Simulation summary

Ti3VO6 in R3 | HSE06 hybrid DFT (remark: doubtful: it includes the strain energy of another functional's geometry) | V<sub>2</sub>O<sub>3</sub>–Ti<sub>2</sub>O<sub>3</sub> mixing energy (R-3c endmembers as reference): -70.71 meV/atom